compound  case  theory  remark  Gibbs free energy barrier at 25 °C (largest rise from the reactants or any preceding minimum) [kJ mol⁻¹]  per-bond log10 TST rate (rate in s⁻¹) for 1 M etchant at T = 25 °C
the aqueous cleavage of the Si-F bond of Si(SiH3)3-F (a cluster model of silicon after a halogen's etch) by OH⁻  6 further explicit waters, etchant at 1 mol/L, associative path  r2SCAN-D4/SMD//B3LYP-D4  this method missed its lab check; rough, as its top isn't a saddle  23.9  8.6